Sr2TiNbO6 (space group #123), +4.5% shear strain between [110] and [001]; DFT (r2SCAN); density of states within about 0.2 eV of the Fermi level 0.197 states/eV per atom; energy relative to the unstrained cell 7.402 meV/atom; shear stress 4.193 GPa
CaCdO2 (space group #123), on the lattice of CaCuO2; DFT (PBE); mean distance to the nearest neighbour 2.089 Å; mean distance from the Cd site to its 4 nearest neighbours 1.945 Å
tungsten(VI) sulfide (WS3) (space group #191); WC; density of states within about 0.4 eV of the Fermi level 0.537 states/eV per atom
CaZnSeTe (space group #160); PET-OMat-S (machine-learned potential); formation energy -1.1 eV/atom